Computed values

formula & symmetry & system & theory & near-Fermi-level density of states (DOS, window half-width ≈ 0.2 eV) [states/eV per atom] & energy relative to the unstrained structure [meV atom⁻¹] & mean in-plane normal stress in the tension-positive convention [GPa] \\
\hline
AgCu$_2$AsTe$_4$ & I$\bar{4}$2m & (001) in-plane biaxial strain of -1.6% & r2SCAN+D3(BJ) & 0.206 & 2.667 & -0.940 \\